Calculated properties

rev-vdW-DF2 run on transition state for nitrogen diffusion into ferromagnetic nickel(111), N coverage 4.2 nm⁻² (2 per cell), least strongly bound atom between its lowest-energy surface and subsurface (depth ≤ 2.15 Å) sites, others stay on the surface (remark: the saddle leads to a state with another adatom moved) finished: frequency ν of the softer of the two N vibrations perpendicular to the diffusion path, host held fixed = 422 cm^-1, ν_⊥(N) (higher of two modes perpendicular to the path, fixed host) = 687 cm^-1